Computed values

crystal, symmetry, case, functional, remark, result
m-hafnium dioxide, -, "Cu-Si pair (Cu(i)–Si(Hf)), charge -1, C1 symmetry", r²SCAN, -, average distance between the defect Si atom and 3 neighboring O atoms 1.698 Å; net μ_spin 0 μ_B
monoclinic zirconium oxide, "P21/c, No. 14", "substitutional Si on the Zr site, charge 0, C1 symmetry", RPBE at r²SCAN's lattice, the structure may be metastable in r2SCAN, average distance between the defect Si atom and 3 neighboring O atoms 1.674 Å